Computed values

With PBE0-D3(BJ)//ωB97X-D3(BJ), we obtain for the gas-phase ion-pair formation e⁻ + CHF2CF2CHF2 → CHF2CF2CF2⁺ + H⁻ + e⁻ (parent molecule: 1,1,2,2,3,3-hexafluoropropane) (remark: not checked against measurements) a thermochemical threshold energy at 0 K of 12.49 eV.
Calculations on the gas-phase dissociative electron attachment e⁻ + SeO2Cl → SeO2⁻ + Cl with PBE0-D3(BJ)//ωB97X-D3(BJ) (remark: not checked against measurements) yield a thermochemical threshold energy at 0 K of -1.13 eV.
With ωB97M-V//ωB97X-D3(BJ), we obtain for the gas-phase dissociative ionization e⁻ + Si(O)Me2 → Si(O)Me + CH3⁺ + 2 e⁻ (remark: not checked against measurements) a thermochemical threshold energy at 0 K of 13.40 eV.
Calculations on electron-impact ion-pair formation from gas-phase Sb(NH2)2 yielding Sb(NH2)⁺ and NH2⁻ with ωB97M-V//ωB97X-D3(BJ) (remark: not checked against measurements) yield a thermochemical threshold energy at 0 K of 9.26 eV.
With r2SCAN-D4//ωB97X-D3(BJ), we obtain for the gas-phase ion-pair formation e⁻ + nPrCHO → CH3CH2CH2CO⁺ + H⁻ + e⁻ (parent molecule: butanal) (remark: not checked against measurements) a thermochemical threshold energy at 0 K of 9.65 eV.
Calculations on the gas-phase ion-pair formation e⁻ + SnMeCl → SnCl⁺ + CH3⁻ + e⁻ with CCSD(T)//ωB97X-D3(BJ) (remark: not checked against measurements) yield a thermochemical threshold energy at 0 K of 9.48 eV.
With PBE0-D3(BJ)//ωB97X-D3(BJ), we obtain for dissociative ionization of gas-phase MoF4 by electron impact to give MoF3⁺ + F + 2e⁻ (remark: not checked against measurements) a thermochemical threshold energy at 0 K of 13.97 eV.
With B2GP-PLYP-D3(BJ)//ωB97X-D3(BJ), we obtain for the gas-phase dissociative electron attachment e⁻ + BMe2(OSiH3) → BMe(OSiH3)⁻ (rearranged) + CH3 (remark: not checked against measurements) a thermochemical threshold energy at 0 K of 2.54 eV.